compound	symmetry	case	functional	quadrupole coupling eQVzz/h of ²⁵Mg [MHz]	net spin on the atom (in its Voronoi cell) [electrons]
MgO	-	vacancy–Na complex (V(Mg)–Na(Mg)), charge 0, spin 3/2, about Cs symmetry, nucleus: Mg with 6 O at 2.00 to 2.22 Å, 4.7 Å from the atom with the most spin	PBEsol on HSE06 geometries	1.88	0.005
4H-SiC	P63mc	Cl on C's site next to Mg on Si's site, 4H polytype, charge 0, spin 1/2, on the hexagonal site of C and the quasi-cubic site of Si, about C1 symmetry, nucleus: Mg with 3 C at 2.02 to 2.03 Å and 1 Cl at 2.32 Å, part of the defect, 3.87 Å from the atom with the most spin	DD-PBE0 on HSE06 geometries	28.0	0.002